r2SCAN+rVV10 gives Ca3Au2Bi2 (Cmmm) a N(E_F) with SOC of 0.27 per eV per atom.
DFT (r2SCAN) predicts that Sc2Au2Ga (P4/mbm) has a N(E_F) with SOC of 0.56 per eV per atom.
DFT (r2SCAN) predicts that Ta2FeNi9 (P4/mmm) has a N(E_F) with SOC of 0.72 per eV per atom and an atomisation energy per atom including spin-orbit effects of 5.26 eV atom⁻¹.
DFT (r2SCAN) predicts that UFe2Ni (P4/mmm) has a N(E_F) with SOC of 0.82 per eV per atom.
DFT (r2SCAN) predicts that Nb14RhSn (Cmmm) has a N(E_F) with SOC of 0.93 per eV per atom.
DFT (r2SCAN) predicts that La2Pt8Ge (Amm2) has a N(E_F) with SOC of 0.47 per eV per atom.
r2SCAN+rVV10 predicts that ScTe (P-6m2) has a N(E_F) with SOC of 0.32 per eV per atom.
DFT (r2SCAN) gives HgCdOSe (Pca21) a N(E_F) with SOC of 0.00 per eV per atom.
DFT (r2SCAN) gives Nb3Te4 (C2/m) a N(E_F) with SOC of 0.16 per eV per atom.
DFT (r2SCAN) predicts that Pt8Zn2Si (C2/m) has a N(E_F) with SOC of 0.56 per eV per atom and an atomisation energy per atom including spin-orbit effects of 4.79 eV atom⁻¹.
DFT (r2SCAN) predicts that Zr4CSb2N (P-3m1) has a N(E_F) with SOC of 0.45 per eV per atom.
r2SCAN+rVV10 predicts that LiUSnS4 (Imma) has a N(E_F) with SOC of 0.25 per eV per atom.